- Ir8Ge in I4/mmm, +3% (110) biaxial strain: vdW-DF-cx N(E) within ~0.2 eV of EF 1.135 states/eV per atom
- Al3N2As in I-4m2, +0.75% biaxial strain in the (001) plane: HSEsol theoretical energy band gap 0.35 eV
- Mn8Co10NiPd in I4/mmm, -1.2% biaxial strain in the (001) plane: PBEsol strain component in the direction normal to (001) 1.522 %
- IrRu7 in Fm-3m: RPA@PBEsol (remark: doubtful: it includes the strain energy of another functional's geometry) enthalpy of formation 0.05 eV per atom
- K2Ga2As3 in P21/c, +1.5% uniaxial strain along [100]: r2SCAN CBM effective mass 0.19 m₀
- CdGa2 in I4/mmm: WC (remark: doubtful) N(E) within ~0.2 eV of EF 0.410 states/eV per atom, average vF 12.02 10⁵ m/s
- V5OsSi2 in P-4m2: RPA@r2SCAN enthalpy of formation -0.52 eV per atom
- Sr2PdPtAu2Al4 in Amm2: PET-OMat-S (machine-learned potential) bulk modulus B0 71 GPa